Simulation summary

1. SrZr2Pt2 (I4/mmm): r2SCAN meta-GGA V_zz(Pt) -23.0 ×10²¹ V/m², Pt quadrupolar asymmetry parameter η_Q 0.00